Q: What does r²SCAN + SOC give for CuInIBr$_{3}$ (P1)?
A: The Δ$_{SO}$ is 0.10 eV, the spin splitting of the valence band is 5 meV, the valence-band spin-splitting coefficient α is 0.10 eV Å, the SOC-induced conduction-band spin splitting is 6 meV and the SOC-induced spin-splitting parameter α (conduction band) is 0.25 eV Å.

Q: What does r²SCAN + SOC give for Sr$_{2}$OsH$_{6}$ (Fm$\bar{3}$m)?
A: The Δ$_{SO}$ is 0.45 eV, the spin splitting of the valence band is 0.00 meV, the valence-band spin-splitting coefficient α is 0.00 eV Å, the SOC-induced conduction-band spin splitting is 0.00 meV and the SOC-induced spin-splitting parameter α (conduction band) is 0.00 eV Å.

Task: estimate the r²SCAN + SOC result for HgInAlTe$_{4}$ (I$\bar{4}$).
Answer: Δ$_{SO}$ 0.79 eV, spin splitting of the valence band 0.00 meV, valence-band spin-splitting coefficient α 0.14 eV Å, SOC-induced conduction-band spin splitting 0.00 meV and SOC-induced spin-splitting parameter α (conduction band) 0.26 eV Å

Task: estimate the r²SCAN + SOC result for Ag2CuTaTe4 (P-42m).
Answer: Δ$_{SO}$ 0.29 eV, spin splitting of the valence band 0.00 meV, valence-band spin-splitting coefficient α 0.22 eV Å, SOC-induced conduction-band spin splitting 75 meV and SOC-induced spin-splitting parameter α (conduction band) 0.58 eV Å

Task: estimate the r²SCAN + SOC result for BaLaAgSe$_{3}$ (Cmcm).
Answer: Δ$_{SO}$ 0.26 eV, spin splitting of the valence band 0.00 meV, valence-band spin-splitting coefficient α 0.00 eV Å, SOC-induced conduction-band spin splitting 0.00 meV and SOC-induced spin-splitting parameter α (conduction band) 0.00 eV Å

Q: What does r²SCAN + SOC give for CsLaO2 (R-3m)?
A: The Δ$_{SO}$ is 0.24 eV, the spin splitting of the valence band is 0.00 meV, the valence-band spin-splitting coefficient α is 0.00 eV Å, the SOC-induced conduction-band spin splitting is 0.00 meV and the SOC-induced spin-splitting parameter α (conduction band) is 0.00 eV Å.

Q: What does r²SCAN + SOC give for AgZn$_{2}$InTe$_{4}$ (I$\bar{4}$2m)?
A: The Δ$_{SO}$ is 0.72 eV, the spin splitting of the valence band is 0.00 meV and the SOC-induced conduction-band spin splitting is 0.00 meV.

Q: What does r²SCAN + SOC give for Cs$_{2}$GeCl$_{6}$ (Fm$\bar{3}$m)?
A: The Δ$_{SO}$ is 0.069 eV, the spin splitting of the valence band is 0.00 meV, the valence-band spin-splitting coefficient α is 0.00 eV Å, the SOC-induced conduction-band spin splitting is 0.00 meV and the SOC-induced spin-splitting parameter α (conduction band) is 0.00 eV Å.

Q: What does r²SCAN + SOC give for Rb$_{2}$LiScBr$_{6}$ (Fm$\bar{3}$m)?
A: The Δ$_{SO}$ is 0.28 eV, the spin splitting of the valence band is 0.00 meV, the valence-band spin-splitting coefficient α is 0.00 eV Å, the split-off gap in the conduction band is 0.029 eV and the SOC-induced conduction-band spin splitting is 0.00 meV.

Task: estimate the r²SCAN + SOC result for Ca$_{2}$SeS (P4/nmm).
Answer: Δ$_{SO}$ 0.30 eV, spin splitting of the valence band 0.00 meV, valence-band spin-splitting coefficient α 0.00 eV Å, SOC-induced conduction-band spin splitting 0.00 meV and SOC-induced spin-splitting parameter α (conduction band) 0.00 eV Å

Q: What does r²SCAN + SOC give for K3HTe (Pm-3m)?
A: The Δ$_{SO}$ is 0.68 eV, the spin splitting of the valence band is 0.00 meV, the valence-band spin-splitting coefficient α is 0.00 eV Å, the split-off gap in the conduction band is 0.005 eV and the SOC-induced conduction-band spin splitting is 0.00 meV.

Q: What does r²SCAN + SOC give for Cs2ClF (R-3m)?
A: The Δ$_{SO}$ is 0.14 eV, the spin splitting of the valence band is 0.00 meV, the valence-band spin-splitting coefficient α is 0.00 eV Å, the SOC-induced conduction-band spin splitting is 0.00 meV and the SOC-induced spin-splitting parameter α (conduction band) is 0.00 eV Å.

Task: estimate the r²SCAN + SOC result for MgIn$_{2}$SnAs$_{4}$ (I$\bar{4}$2m).
Answer: Δ$_{SO}$ 0.32 eV, spin splitting of the valence band 0.00 meV, SOC-induced conduction-band spin splitting 0.00 meV and SOC-induced spin-splitting parameter α (conduction band) 0.05 eV Å

Q: What does r²SCAN + SOC give for RhTe6Cl3 (R-3c)?
A: The Δ$_{SO}$ is 0.77 eV, the spin splitting of the valence band is 0.00 meV, the valence-band spin-splitting coefficient α is 0.00 eV Å, the SOC-induced conduction-band spin splitting is 0.00 meV and the SOC-induced spin-splitting parameter α (conduction band) is 0.00 eV Å.

Q: What does r²SCAN + SOC give for BaSrCl2F2 (P4mm)?
A: The Δ$_{SO}$ is 0.16 eV, the spin splitting of the valence band is 0.00 meV and the SOC-induced conduction-band spin splitting is 0.00 meV.

Task: estimate the r²SCAN + SOC result for Cu$_{2}$BeSnTe$_{4}$ (I$\bar{4}$).
Answer: Δ$_{SO}$ 0.54 eV, spin splitting of the valence band 0.00 meV, valence-band spin-splitting coefficient α 0.10 eV Å, SOC-induced conduction-band spin splitting 16 meV and SOC-induced spin-splitting parameter α (conduction band) 0.63 eV Å